Calculated properties

Q: What does r2SCAN+D3(BJ)-ATM+SOC give for C4H20B4F2N2O6 (P-1) (at 3 GPa)?
A: The conduction-band effective mass is 2.58 m₀.

Task: estimate the GGA-PBEsol result for ZnSnO3 (R32).
Answer: conduction-band effective mass 0.18 m₀

Q: What does rev-vdW-DF2 give for nitrous oxide (N2O) (Pnma) (+3.38% shear strain between [001] and [100]) (remark: doubtful: the differences between the cells may be largely numerical noise or rounding)?
A: The conduction-band effective mass is 1.87 m₀.

Task: estimate the PBEsol+D3 result for RbNa2Ag3P2 (R-3m) (remark: doubtful).
Answer: conduction-band effective mass 0.26 m₀

Q: What does GGA-PBEsol give for BeCdHgSe3 (P3m1) (-0.5% biaxial strain in the (0001) plane) (remark: doubtful: the gap is so narrow that the bands may be inverted)?
A: The conduction-band effective mass is 0.04 m₀.

Task: estimate the GGA-PBEsol result for BaLiBiTe3 (P21/m).
Answer: conduction-band effective mass 0.20 m₀

Q: What does r2SCAN meta-GGA give for InGa6N7 (R3m) (-0.5% uniaxial strain along [1-100])?
A: The conduction-band effective mass is 0.15 m₀.

Q: What does r2SCAN meta-GGA give for Pb3SSe2 (P-3m1) (remark: doubtful)?
A: The conduction-band effective mass is 0.15 m₀.

Task: estimate the BEEF-vdW result for Ti3Ni3PtP4 (Cm).
Answer: conduction-band effective mass 1.82 m₀

Q: What does r2SCAN+D3(BJ) give for CH4N2Se (P4/nmm) (at 1 GPa)?
A: The conduction-band effective mass is 0.76 m₀.

Task: estimate the MS-PBEl result for BaSr2ZnTe4 (P2/m).
Answer: conduction-band effective mass 0.16 m₀

Q: What does r2SCAN meta-GGA give for C6H12S2 (P-1) (remark: doubtful)?
A: The conduction-band effective mass is 3.76 m₀.

Task: estimate the DFT-LDA result for InGaTeS (Cm) (Cm order with 50% unlike pairs).
Answer: conduction-band effective mass 0.29 m₀

Task: estimate the rSCAN result for Ba2LaSbO6 (R-3).
Answer: conduction-band effective mass 0.66 m₀

Task: estimate the r2SCAN+D3(BJ) result for C4H5I3O3 (P-1) (at 6 GPa).
Answer: conduction-band effective mass 0.73 m₀

Task: estimate the HSE06 hybrid DFT result for ordered Hg0.25Zn0.75S (P3m1).
Answer: conduction-band effective mass 0.18 m₀

Q: What does r2SCAN+D3(BJ) give for ZrPtS4 (P2/m) (+1% uniaxial strain along [001], other dimensions held)?
A: The conduction-band effective mass is 0.45 m₀.

Task: estimate the HLE17 result for In2GaSe2S (P3m1) (at 0.5 GPa).
Answer: conduction-band effective mass 0.18 m₀

Q: What does GGA-PBEsol give for Ga2Al5P7 (R3m) (+2% uniaxial strain along [11-20], other dimensions held)?
A: The conduction-band effective mass is 0.35 m₀.

Task: estimate the r2SCAN+D3(BJ) result for C28H14O6 (P21/c) (at 2 GPa).
Answer: conduction-band effective mass 2.06 m₀

Q: What does HLE17 give for SbNO (I212121) (-3% uniaxial strain along [001])?
A: The conduction-band effective mass is 0.70 m₀.

Task: estimate the rVV10 result for C8H14O4 (P1) (+1% biaxial strain in the (010) plane) (remark: doubtful).
Answer: conduction-band effective mass 6.11 m₀

Task: estimate the LAK result for ScInAlN3 (P3m1) (+2.4% uniaxial strain along [0001]).
Answer: conduction-band effective mass 0.33 m₀

Task: estimate the DFT-LDA result for C10H10Br2O2 (Cc) (at 2 GPa) (remark: doubtful).
Answer: conduction-band effective mass 2.93 m₀